First-principles data

PET-MAD-S 1.6 (machine-learned potential) gives Mo substituting for Sc in AlB2-type ScB2 [P6/mmm] (1 in 18) a substitution energy of 0.32 eV.
HSE06 predicts that C substituting for N in scandium hafnium nitride ScHfN2 [P6_3/mmc, No. 194] (1 in 16) has a substitution energy of 1.91 eV.
PBEsol+D3(BJ) gives Cd substituting for Zn (next to 3 S and 1 Se) in Zn3S2Se [P63mc] (1 in 24) (remark: doubtful: it includes the strain energy of another functional's geometry) a substitution energy of 0.44 eV.
optPBE-vdW predicts that Sb substituting for Se in Cu3AsSe4 [P-43m, No. 215] (1 in 16) (remark: doubtful: it includes the strain energy of another functional's geometry) has a substitution energy of 0.78 eV.
PET-OMAD-S (machine-learned potential) predicts that Bi substituting for Sn (site 1 of 3) in Sr-Mg-Ga-Sn compound Sr2MgGa3Sn4 [C222, No. 21] (1 in 12) (remark: doubtful) has a substitution energy of 0.35 eV.
HSE06 predicts that Mg substituting for Ag in Ag2GeSTe2 [Cm, No. 8] (1 in 12) has a substitution energy of -1.35 eV.
optB88-vdW predicts that vanadium substituting for Zr in 1T-zirconium ditelluride (1 in 9) (remark: doubtful: it includes the strain energy of another functional's geometry) has a substitution energy of 2.15 eV.
PET-OMat-S (machine-learned potential) gives Sn substituting for Bi in Pt9In2Bi [P4/mmm] (1 in 4) a substitution energy of -1.36 eV.
HSE06 predicts that C substituting for B in β-tungsten monoboride (1 in 14) has a substitution energy of 3.04 eV.
HSE06 gives Cd substituting for Nb in C15 Cr2Nb (1 in 8) a substitution energy of 1.14 eV.
r2SCAN+D4 predicts that Cd substituting for Al in AlSr3O4F [I4/mcm, No. 140] (1 in 4) (remark: doubtful: it includes the strain energy of another functional's geometry) has a substitution energy of 8.21 eV.
rVV10 gives Rh substituting for Co (site 1 of 3) in U-Co compound UCo3 [C2/m, No. 12] (1 in 27) (remark: doubtful: it includes the strain energy of another functional's geometry) a substitution energy of -0.07 eV.
r2SCAN gives Sn substituting for In (next to 4 P) in ordered In0.625Ga0.375P0.75Sb0.25 [Fmm2, No. 42] (1 in 10) (remark: doubtful) a substitution energy of 1.23 eV.
r2SCAN gives Nb substituting for Mo in a sheet of molybdenum ditelluride (MoTe2) (1 in 12) (remark: doubtful) a substitution energy of -0.57 eV.
r2SCAN+D3(BJ) gives Br substituting for Se (site 2 of 5) in ordered PtS0.2SeTe0.8 [P3m1, No. 156] (1 in 15) a substitution energy of 0.46 eV.
rev-vdW-DF2 gives Sb substituting for Hf in Hf3Zn3N [Fd-3m] (1 in 12) (remark: doubtful: it includes the strain energy of another functional's geometry) a substitution energy of 2.96 eV.
PBEsol predicts that Re substituting for Sr in tetragonal perovskite strontium hafnate (1 in 6) has a substitution energy of 10.78 eV.
PET-OMat-S (machine-learned potential) gives Sb substituting for In (6-fold site) in Pt-In compound Pt2In3 [P-3m1, No. 164] (1 in 18) a substitution energy of 0.72 eV.
r2SCAN predicts that Li substituting for Ag in PtAgCu2 [P4/mmm] (1 in 8) has a substitution energy of -0.38 eV.
PBEsol+D3(BJ) predicts that Pb substituting for Ga (site 1 of 2) in indium copper gallium oxide InCu3Ga4O8 [Pmm2, No. 25] (1 in 8) (remark: doubtful: it includes the strain energy of another functional's geometry) has a substitution energy of 4.54 eV.
rVV10 predicts that Pb substituting for Sn in 4H-tin(IV) sulfide (1 in 8) has a substitution energy of 1.22 eV.
HSE06 predicts that Re substituting for In in corundum-type indium(III) oxide (1 in 16) (remark: doubtful: it includes the strain energy of another functional's geometry) has a substitution energy of 2.44 eV.
r2SCAN predicts that Sb substituting for Ge in zirconium tantalum germanide Zr5TaGe4 [P4/m, No. 83] (1 in 12) has a substitution energy of 0.65 eV.
r2SCAN predicts that Co substituting for Mn in scandium manganese rhodium boride Sc2MnRh5B2 [P4/mbm, No. 127] (1 in 4) (remark: not the ground state) has a substitution energy of 0.87 eV.